First-principles data

Compound & System & Functional & D(E) averaged from about 0.2 eV below to about 0.2 eV above EF [states/eV per atom] \\
\hline
MgPb & film, in (100) orientation,, about 11 Å thick (on the ordered crystal's own axes) & LDA & 0.478 \\